Relaxed structures from a DFT study of interstitial Ni at the As core of the Lomer edge dislocation in GaAs (F-43m)

They can include metastable forms and reference structures, such as a clean host or a free molecule. Learned potentials proposed many of the starting structures, and made any amorphous part.

The defect in the dipole's cell (As280Ga280Ni, charge +1, net moment 0.6 μB), relaxed in r2SCAN:
561
Lattice="19.9079 -20.1493 -2.0116 19.9108 20.1493 1.9971 0 0 16.0337" pbc="T T T"
Ga 19.957 -17.998 -0.01
As 22.049 -16.562 -0.01
As 18.088 -16.496 -0.006
Ga 24.433 -12.286 -0.011
Ga 20.444 -12.247 -0.009
Ga 16.549 -12.138 -0.008
Ga 12.633 -11.975 -0.006
As 26.51 -10.888 -0.011
As 18.534 -10.752 -0.008
As 22.456 -10.813 -0.01
As 10.616 -10.67 -0.005
As 14.639 -10.675 -0.008
Ga 8.627 -6.673 -0.002
Ga 12.6 -6.673 -0.007
Ga 16.503 -6.563 -0.008
Ga 20.371 -6.477 -0.009
Ga 24.375 -6.473 -0.01
Ga 28.46 -6.384 -0.011
Ga 32.545 -6.408 -0.011
As 10.616 -5.363 -0.004
As 6.723 -5.223 -0.002
As 14.507 -5.223 -0.006
As 34.685 -5.068 -0.011
As 18.358 -5.036 -0.008
As 22.317 -5.028 -0.009
As 26.347 -4.979 -0.01
As 30.505 -4.859 -0.011
Ni 33.733 -2.895 -0.011
Ga 9.395 -1.24 -0.004
Ga 11.829 -1.242 -0.003
Ga 5.552 -0.822 -0.002
Ga 15.677 -0.823 -0.006
Ga 1.544 -0.735 -0.001
Ga 19.692 -0.742 -0.007
Ga 23.726 -0.698 -0.009
Ga 37.325 -0.694 -0.014
Ga 27.809 -0.623 -0.01
Ga 33.272 -0.554 -0.014
As 19.566 -19.392 1.999
Ga 18.298 -15.087 2
Ga 22.261 -15.14 1.995
As 20.334 -13.668 1.996
As 24.349 -13.739 1.994
As 16.479 -13.513 1.998
Ga 18.535 -9.36 1.996
Ga 22.457 -9.368 1.994
Ga 26.498 -9.399 1.994
Ga 10.615 -9.329 2
Ga 14.631 -9.33 1.996
As 8.606 -8.014 2.002
As 12.626 -8.014 1.998
As 16.581 -7.931 1.997
As 20.473 -7.899 1.995
As 24.463 -7.931 1.994
As 28.504 -7.882 1.994
Ga 10.61 -4.032 2
Ga 6.84 -3.863 2.003
Ga 14.387 -3.863 1.997
Ga 18.161 -3.625 1.996
Ga 22.126 -3.597 1.995
Ga 26.204 -3.524 1.994
Ga 34.87 -3.513 2.021
Ga 30.478 -3.366 1.999
As 8.788 -2.515 1.999
As 12.439 -2.516 2.003
As 5.119 -2.212 2.002
As 16.112 -2.213 1.999
As 20.047 -2.146 1.997
As 24.05 -2.117 1.996
As 37.016 -2.101 2.005
As 28.195 -2.025 1.995
As 32.724 -2.023 2.001
Ga 8.185 1.908 2
Ga 13.042 1.906 2.001
Ga 4.058 2.1 2.002
Ga 17.176 2.096 1.999
Ga 21.192 2.146 1.997
Ga 25.13 2.207 1.997
Ga 35.944 2.231 1.99
Ga 28.798 2.678 1.992
Ga 32.266 2.686 1.999
As 10.616 3.104 2.001
As 6.243 3.465 2
As 14.989 3.461 2.002
As 19.097 3.582 2
As 23.069 3.638 1.998
As 26.775 3.931 1.994
As 34.286 3.942 1.994
As 30.528 4.279 1.994
Ga 8.598 7.713 2.001
Ga 12.629 7.715 2.001
Ga 16.706 7.861 2
Ga 20.699 7.896 1.999
Ga 24.595 8.008 1.996
Ga 28.511 8.172 1.994
As 10.611 9.236 2.001
As 14.627 9.261 2
As 18.686 9.332 2
As 22.608 9.394 1.998
As 26.504 9.473 1.996
Ga 24.639 13.585 1.997
Ga 16.822 13.67 1.999
Ga 20.775 13.671 1.998
As 18.84 15.142 1.998
As 22.785 15.113 1.997
Ga 19.955 -17.996 4.004
As 22.047 -16.562 4
As 18.075 -16.508 4
Ga 24.434 -12.286 3.998
Ga 20.444 -12.247 4
Ga 16.548 -12.138 4.002
Ga 12.632 -11.975 4.003
As 26.511 -10.888 3.998
As 18.534 -10.751 4.001
As 22.456 -10.812 3.999
As 10.616 -10.67 4.004
As 14.639 -10.675 4.001
Ga 8.626 -6.672 4.006
Ga 12.6 -6.673 4.001
Ga 16.503 -6.562 4
Ga 20.372 -6.477 3.999
Ga 24.377 -6.472 3.999
Ga 28.459 -6.389 4.001
Ga 32.563 -6.379 3.989
As 10.615 -5.362 4.004
As 6.721 -5.223 4.006
As 14.507 -5.223 4.002
As 18.359 -5.036 4
As 22.319 -5.027 3.999
As 26.351 -4.978 3.998
As 34.682 -4.972 3.995
As 30.505 -4.864 3.999
Ga 9.395 -1.24 4.004
Ga 11.829 -1.242 4.006
Ga 5.552 -0.822 4.007
Ga 15.677 -0.823 4.003
Ga 1.546 -0.738 4.01
Ga 19.693 -0.742 4.002
Ga 23.728 -0.698 4
Ga 37.346 -0.686 4.002
Ga 27.814 -0.621 3.999
Ga 33.266 -0.624 3.994
As 7.748 0.527 4.004
As 13.482 0.524 4.006
As 3.679 0.697 4.007
As 17.556 0.694 4.003
As 21.587 0.746 4.002
As 25.621 0.819 4.001
As 35.447 0.826 3.985
As 29.287 1.339 3.996
As 31.777 1.334 3.994
Ga 10.616 4.631 4.005
Ga 6.405 4.908 4.005
Ga 14.826 4.905 4.005
Ga 18.881 5.005 4.004
Ga 22.85 5.053 4.002
Ga 26.682 5.305 3.998
Ga 34.375 5.312 3.997
Ga 30.527 5.579 3.997
As 8.581 6.209 4.005
As 12.649 6.21 4.005
As 16.792 6.406 4.005
As 20.812 6.474 4.004
As 24.667 6.631 4
As 28.517 6.84 3.999
As 32.536 6.842 3.996
Ga 10.606 10.735 4.009
Ga 14.635 10.752 4.002
Ga 18.684 10.775 4.006
Ga 22.606 10.788 4.002
Ga 26.51 10.818 4.001
As 16.677 12.216 4.005
As 20.666 12.248 4.002
As 24.559 12.217 4.001
As 12.615 12.257 4.009
Ga 22.983 16.525 4.002
Ga 19.026 16.565 4.012
As 21.103 18.009 4.001
As 19.554 -19.4 6.004
Ga 18.293 -15.092 6.003
Ga 22.261 -15.138 6.003
As 20.33 -13.671 6.003
As 24.349 -13.739 6.002
As 16.476 -13.516 6.005
Ga 18.536 -9.359 6.004
Ga 22.458 -9.368 6.003
Ga 26.499 -9.399 6.004
Ga 10.615 -9.328 6.008
Ga 14.631 -9.329 6.004
As 8.605 -8.013 6.011
As 12.626 -8.013 6.006
As 16.582 -7.93 6.005
As 20.475 -7.899 6.004
As 24.465 -7.931 6.003
As 28.507 -7.882 6.004
Ga 10.609 -4.032 6.008
Ga 6.837 -3.863 6.011
Ga 14.388 -3.863 6.006
Ga 18.164 -3.625 6.005
Ga 22.133 -3.597 6.004
Ga 26.221 -3.523 6.002
Ga 34.827 -3.517 6.002
Ga 30.519 -3.366 5.999
As 8.786 -2.515 6.007
As 12.438 -2.517 6.012
As 5.114 -2.213 6.01
As 16.113 -2.213 6.007
As 20.051 -2.147 6.005
As 24.06 -2.117 6.004
As 36.991 -2.112 5.999
As 28.221 -2.024 6.002
As 32.825 -2.024 5.996
Ga 8.184 1.908 6.009
Ga 13.042 1.906 6.01
Ga 4.056 2.099 6.012
Ga 17.176 2.096 6.007
Ga 21.192 2.146 6.006
Ga 25.13 2.206 6.005
Ga 35.924 2.209 6
Ga 28.796 2.678 5.999
Ga 32.261 2.678 5.996
As 10.616 3.103 6.01
As 6.242 3.465 6.009
As 14.989 3.461 6.01
As 19.096 3.582 6.009
As 23.069 3.638 6.007
As 26.773 3.932 6.002
As 34.282 3.935 5.999
As 30.528 4.277 5.999
Ga 8.598 7.713 6.011
Ga 12.631 7.716 6.009
Ga 16.705 7.862 6.009
Ga 20.699 7.896 6.008
Ga 24.595 8.008 6.005
Ga 28.511 8.172 6.003
As 10.612 9.235 6.013
As 14.628 9.263 6.009
As 18.686 9.331 6.011
As 22.608 9.394 6.006
As 26.504 9.473 6.005
Ga 24.636 13.585 6.005
Ga 16.759 13.685 6.004
Ga 20.768 13.672 6.007
As 18.822 15.124 6.007
As 22.78 15.112 6.005
Ga 19.955 -17.996 8.005
As 22.047 -16.562 8.005
As 18.075 -16.508 8.007
Ga 24.433 -12.287 8.006
Ga 20.444 -12.247 8.005
Ga 16.548 -12.138 8.007
Ga 12.632 -11.975 8.009
As 26.51 -10.89 8.006
As 18.534 -10.752 8.008
As 22.456 -10.813 8.006
As 10.616 -10.67 8.012
As 14.639 -10.675 8.008
Ga 8.626 -6.672 8.015
Ga 12.6 -6.672 8.009
Ga 16.504 -6.562 8.009
Ga 20.374 -6.476 8.008
Ga 24.381 -6.471 8.007
Ga 28.467 -6.382 8.006
Ga 32.58 -6.378 8.005
As 10.615 -5.362 8.013
As 6.721 -5.223 8.015
As 14.508 -5.223 8.011
As 18.361 -5.036 8.009
As 22.322 -5.027 8.008
As 26.357 -4.976 8.007
As 34.693 -4.975 8.005
As 30.523 -4.856 8.006
Ga 9.394 -1.241 8.012
Ga 11.828 -1.242 8.014
Ga 5.548 -0.823 8.015
Ga 15.678 -0.823 8.011
Ga 1.537 -0.74 8.015
Ga 19.694 -0.743 8.01
Ga 23.731 -0.699 8.008
Ga 37.323 -0.695 8.003
Ga 27.822 -0.622 8.007
Ga 33.227 -0.623 8.004
As 7.746 0.526 8.012
As 13.482 0.523 8.015
As 3.674 0.696 8.015
As 17.556 0.693 8.011
As 21.588 0.746 8.01
As 25.625 0.818 8.009
As 35.427 0.819 8.002
As 29.284 1.344 8.006
As 31.771 1.346 8.004
Ga 10.616 4.632 8.014
Ga 6.404 4.908 8.014
Ga 14.826 4.906 8.014
Ga 18.881 5.005 8.012
Ga 22.85 5.053 8.011
Ga 26.682 5.304 8.007
Ga 34.374 5.307 8.003
Ga 30.529 5.575 8.005
As 8.582 6.209 8.014
As 12.65 6.211 8.014
As 16.792 6.407 8.014
As 20.812 6.474 8.013
As 24.667 6.631 8.009
As 28.519 6.837 8.007
As 32.536 6.839 8.003
Ga 10.615 10.745 8.013
Ga 14.638 10.757 8.011
Ga 18.681 10.781 8.012
Ga 22.605 10.787 8.011
Ga 26.509 10.819 8.009
As 16.674 12.223 8.009
As 20.666 12.248 8.011
As 24.559 12.217 8.009
As 12.627 12.275 8.011
Ga 22.975 16.524 8.01
Ga 19.008 16.556 8.012
As 21.09 18.004 8.009
As 19.565 -19.393 10.009
Ga 18.298 -15.087 10.007
Ga 22.261 -15.141 10.011
As 20.334 -13.668 10.009
As 24.348 -13.74 10.01
As 16.478 -13.513 10.011
Ga 18.536 -9.359 10.012
Ga 22.458 -9.368 10.01
Ga 26.499 -9.399 10.009
Ga 10.615 -9.329 10.016
Ga 14.631 -9.33 10.012
As 8.606 -8.014 10.019
As 12.626 -8.014 10.014
As 16.582 -7.931 10.013
As 20.474 -7.899 10.012
As 24.465 -7.931 10.01
As 28.507 -7.882 10.008
Ga 10.609 -4.032 10.017
Ga 6.837 -3.863 10.02
Ga 14.388 -3.863 10.014
Ga 18.164 -3.625 10.013
Ga 22.133 -3.597 10.012
Ga 26.221 -3.523 10.011
Ga 34.827 -3.517 10.008
Ga 30.519 -3.366 10.013
As 8.786 -2.515 10.015
As 12.438 -2.517 10.02
As 5.114 -2.213 10.019
As 16.113 -2.213 10.015
As 20.051 -2.147 10.014
As 24.06 -2.117 10.012
As 36.991 -2.113 10.007
As 28.221 -2.024 10.012
As 32.825 -2.024 10.012
Ga 8.184 1.907 10.017
Ga 13.042 1.906 10.018
Ga 4.055 2.099 10.018
Ga 17.176 2.096 10.015
Ga 21.192 2.145 10.014
Ga 25.13 2.206 10.012
Ga 35.924 2.21 10.003
Ga 28.796 2.679 10.012
Ga 32.261 2.678 10.012
As 10.616 3.103 10.017
As 6.241 3.464 10.016
As 14.989 3.46 10.018
As 19.097 3.581 10.016
As 23.07 3.637 10.015
As 26.773 3.932 10.012
As 34.282 3.935 10.008
As 30.528 4.277 10.011
Ga 8.601 7.716 10.017
Ga 12.632 7.718 10.017
Ga 16.705 7.864 10.017
Ga 20.697 7.899 10.016
Ga 24.594 8.007 10.013
Ga 28.511 8.172 10.01
As 10.616 9.241 10.017
As 14.628 9.266 10.017
As 18.684 9.335 10.017
As 22.608 9.394 10.015
As 26.504 9.473 10.012
Ga 24.636 13.585 10.014
Ga 16.762 13.68 10.016
Ga 20.767 13.672 10.015
As 18.82 15.123 10.015
As 22.78 15.112 10.014
Ga 19.957 -17.998 12.018
As 22.049 -16.563 12.015
As 18.088 -16.496 12.012
Ga 24.434 -12.286 12.014
Ga 20.444 -12.247 12.014
Ga 16.549 -12.138 12.016
Ga 12.633 -11.975 12.018
As 26.511 -10.888 12.014
As 18.535 -10.752 12.016
As 22.456 -10.813 12.014
As 10.616 -10.67 12.02
As 14.639 -10.675 12.017
Ga 8.626 -6.673 12.023
Ga 12.6 -6.673 12.018
Ga 16.503 -6.563 12.017
Ga 20.372 -6.477 12.016
Ga 24.377 -6.472 12.014
Ga 28.459 -6.388 12.011
Ga 32.564 -6.379 12.021
As 10.615 -5.363 12.021
As 6.721 -5.223 12.023
As 14.507 -5.223 12.019
As 18.359 -5.036 12.017
As 22.319 -5.027 12.016
As 26.351 -4.978 12.015
As 34.682 -4.972 12.015
As 30.505 -4.864 12.013
Ga 9.395 -1.241 12.02
Ga 11.829 -1.242 12.022
Ga 5.551 -0.822 12.022
Ga 15.678 -0.823 12.019
Ga 1.545 -0.738 12.021
Ga 19.693 -0.742 12.018
Ga 23.728 -0.699 12.016
Ga 37.345 -0.686 12.003
Ga 27.814 -0.621 12.015
Ga 33.265 -0.623 12.014
As 7.748 0.526 12.021
As 13.482 0.523 12.023
As 3.679 0.697 12.023
As 17.556 0.693 12.02
As 21.587 0.746 12.018
As 25.621 0.819 12.017
As 35.447 0.826 12.018
As 29.287 1.339 12.016
As 31.776 1.335 12.016
Ga 10.616 4.631 12.021
Ga 6.404 4.907 12.02
Ga 14.826 4.906 12.021
Ga 18.881 5.005 12.02
Ga 22.85 5.053 12.018
Ga 26.682 5.305 12.016
Ga 34.375 5.312 12.009
Ga 30.527 5.579 12.013
As 8.582 6.209 12.02
As 12.65 6.211 12.021
As 16.792 6.407 12.021
As 20.812 6.474 12.019
As 24.667 6.631 12.018
As 28.517 6.84 12.014
As 32.536 6.842 12.011
Ga 10.615 10.745 12.022
Ga 14.638 10.757 12.022
Ga 18.681 10.781 12.022
Ga 22.606 10.787 12.019
Ga 26.51 10.818 12.017
As 16.674 12.222 12.023
As 20.666 12.248 12.019
As 24.559 12.217 12.018
As 12.627 12.275 12.023
Ga 22.975 16.524 12.018
Ga 19.008 16.556 12.018
As 21.09 18.004 12.017
As 19.557 -19.399 14.021
Ga 18.299 -15.085 14.02
Ga 22.262 -15.14 14.019
As 20.335 -13.667 14.019
As 24.349 -13.739 14.018
As 16.478 -13.513 14.021
Ga 18.535 -9.36 14.02
Ga 22.457 -9.369 14.019
Ga 26.498 -9.399 14.018
Ga 10.615 -9.329 14.024
Ga 14.631 -9.33 14.021
As 8.606 -8.014 14.027
As 12.626 -8.014 14.022
As 16.582 -7.931 14.021
As 20.473 -7.9 14.02
As 24.463 -7.932 14.019
As 28.504 -7.882 14.018
Ga 10.61 -4.032 14.025
Ga 6.839 -3.863 14.028
Ga 14.387 -3.863 14.022
Ga 18.161 -3.626 14.021
Ga 22.127 -3.597 14.021
Ga 26.204 -3.524 14.019
Ga 34.87 -3.513 13.99
Ga 30.477 -3.366 14.013
As 8.788 -2.515 14.024
As 12.439 -2.517 14.028
As 5.119 -2.213 14.027
As 16.112 -2.213 14.024
As 20.047 -2.146 14.022
As 24.05 -2.117 14.021
As 37.015 -2.101 14.001
As 28.195 -2.025 14.019
As 32.725 -2.024 14.007
Ga 8.185 1.908 14.025
Ga 13.043 1.906 14.026
Ga 4.058 2.1 14.027
Ga 17.176 2.096 14.023
Ga 21.192 2.146 14.022
Ga 25.13 2.207 14.021
Ga 35.944 2.232 14.012
Ga 28.798 2.678 14.02
Ga 32.265 2.687 14.01
As 10.616 3.103 14.025
As 6.243 3.465 14.025
As 14.989 3.461 14.027
As 19.096 3.582 14.025
As 23.069 3.638 14.023
As 26.775 3.932 14.02
As 34.286 3.942 14.013
As 30.528 4.28 14.016
Ga 8.598 7.713 14.023
Ga 12.631 7.716 14.025
Ga 16.705 7.862 14.025
Ga 20.699 7.896 14.023
Ga 24.595 8.008 14.022
Ga 28.511 8.172 14.019
As 10.612 9.235 14.022
As 14.628 9.263 14.025
As 18.686 9.331 14.023
As 22.608 9.394 14.023
As 26.504 9.473 14.021
Ga 24.636 13.585 14.022
Ga 16.759 13.685 14.028
Ga 20.768 13.672 14.023
As 18.822 15.124 14.022
As 22.78 15.112 14.022
As 7.748 0.527 16.029
As 13.482 0.524 16.031
As 3.68 0.698 16.031
As 17.555 0.694 16.028
As 21.586 0.746 16.026
As 25.62 0.82 16.026
As 35.464 0.86 16.018
As 29.286 1.336 16.022
As 31.777 1.362 16.021
Ga 10.616 4.631 16.03
Ga 6.405 4.908 16.03
Ga 14.826 4.905 16.03
Ga 18.881 5.005 16.029
Ga 22.851 5.053 16.027
Ga 26.682 5.305 16.024
Ga 34.375 5.311 16.02
Ga 30.529 5.578 16.022
As 8.582 6.209 16.029
As 12.65 6.21 16.03
As 16.792 6.406 16.03
As 20.813 6.474 16.029
As 24.667 6.631 16.026
As 28.519 6.838 16.023
As 32.537 6.841 16.02
Ga 10.606 10.735 16.025
Ga 14.635 10.752 16.031
Ga 18.684 10.775 16.027
Ga 22.606 10.788 16.027
Ga 26.51 10.818 16.025
As 16.677 12.216 16.027
As 20.666 12.248 16.027
As 24.559 12.217 16.026
As 12.615 12.257 16.025
Ga 22.982 16.524 16.026
Ga 19.025 16.564 16.017
As 21.102 18.009 16.024
